Calculated properties

When the Ti2Mg2C (0001) surface [P-3m1] (slab: large) is calculated with RPBE, the adsorption energy of Cl by RPBE is -1.91 eV, the adsorption energy of OH by RPBE is -1.60 eV and the adsorption energy of Cl less that of OH by RPBE is -0.30 eV.